r²SCAN run on Fe7GaAl4 [P-3m1] finished: volume = 13 Å³ per atom
r2SCANh run on orthorhombic Cd1 Cu2 S2 Sn1 Te2 [Fmm2] finished: volume = 25 Å³ per atom
r²SCAN run on orthorhombic Hf16 N16 Sc7 V1 [Fmmm] finished: volume = 14 Å³ per atom
r²SCAN run on monoclinic Co2 Hf2 In5 Zr2 [P2/m] finished: volume = 20 Å³ per atom
HSE run on triclinic Ca16 Cl1 F7 N8 [P-1] finished: volume = 16 Å³ per atom
r²SCAN run on hexagonal aluminium diboride (AlB2) [P6/mmm] finished: volume = 8 Å³ per atom
r2SCAN+rVV10 run on antifluorite dimagnesium germanide [Fm-3m] finished: volume = 21 Å³ per atom
r²SCAN run on orthorhombic Ge4 Ni4 Zr3 [Immm] finished: volume = 15 Å³ per atom
r²SCAN run on tetragonal Ba3 O7 Ti2 [I4/mmm], NSP calculation finished: volume = 14 Å³ per atom
r2SCAN+rVV10 run on tetragonal ordered Mg0.25Hg0.25Zn0.5S [I-42m] finished: volume = 22 Å³ per atom
GGA-PBEsol run on MgV47N24 [Cm] finished: volume = 10 Å³ per atom
r²SCAN run on orthorhombic Ge2 La1 Rh1 [Cmcm] finished: volume = 21 Å³ per atom
GGA-PBEsol run on A15 Cr3Ru [Pm-3n] finished: volume = 12 Å³ per atom
r2SCAN+U run on monoclinic Li1 Mn1 O8 W2 [C2/c] finished: volume = 11 Å³ per atom
r²SCAN run on BaAu3In3 [Pmmn] finished: volume = 24 Å³ per atom
r2SCAN+rVV10 run on orthorhombic Sc6 Se1 Te2 [Pnma] finished: volume = 22 Å³ per atom